First-principles data

a 4-atom In cluster on Ru(0001), with a full layer of H in fcc hollows (lowest flat-lying form) was studied in r²SCAN+rVV10, where its shortest In-In distance in the cluster equals 3.17 Å, its shortest distance to a surface H atom equals 2.26 Å, its cluster charge by Bader (QTAIM) partitioning equals 1.60 e, its Hirshfeld-partitioned net spin moment on the supported cluster equals 0.0 Bohr magnetons and its E_adh (vs. isolated cluster at its as-adsorbed geometry, positive if bound) equals 6.24 eV.